Computed values

Compound; Symmetry; Case; Theory; Remark; Result; experimental value
Eu3GaO; Imma; (121) surface; RPBE; -; adsorption energy of N by RPBE -0.83 eV; -
CuNbO3; C2/m, monoclinic; -; r²SCAN+rVV10; -; energy of formation -2.2 eV per atom; -
Cu2HgSnTe4; Pmn21; -; r²SCAN+rVV10; -; "density 6.69 g/cm³; energy above competing phases 10 meV/atom; cohesive energy 2.97 eV/atom; states at Fermi level 0.00 per eV per atom"; Cu2HgSnTe4 (tetragonal, I-42m): density 6.7539 g/cm³ (calculated from lattice parameters, X-ray diffraction)
RbAlTi3O8; Cm, monoclinic; -; DD-r²SCANH with spin-orbit coupling; -; excess of the least direct gap over the band gap by DD-r2SCANH 0.03 eV; -
V3Si5As; C2, monoclinic; -; r²SCAN+rVV10; -; bulk modulus 182 GPa; -
Tb(SH)3; P63/m; -; HSE06; 4f levels left out; calculated band gap 3.2 eV; -
Ta5C4N; R-3m, rhombohedral; -; r2SCAN; -; bulk modulus 335 GPa; -
IrAu7Zn8Sn8; P-42m; (112) surface; RPBE; relaxed again to a volume 8% larger than its try's; "adsorption energy of H by RPBE -0.35 eV; adsorption energy of S by RPBE -0.21 eV; adsorption energy of H less that of S by RPBE -0.14 eV"; -